Simulation summary

With r²SCAN, we obtain for Ag$_{5}$Au (P$\bar{6}$2m) a volume of 17.4 Å³/atom. With r²SCAN, we obtain for In$_{5}$Se (P4/mmm) a volume of 26.2 Å³/atom.